{"compound": "Zn3Al2", "space_group": "Fddd", "method": "r²SCAN", "unscreened Drude plasma energy [eV]": 9.41, "lowest principal unscreened plasma frequency [eV]": 7.45, "lowest bulk plasmon energy [eV]": 14.21, "localised surface plasmon Q factor (−ε1/ε2) for 633 nm light": 0.59, "solar absorptance of an opaque sample [%]": 18, "VLT (10 nm film) [%]": 6}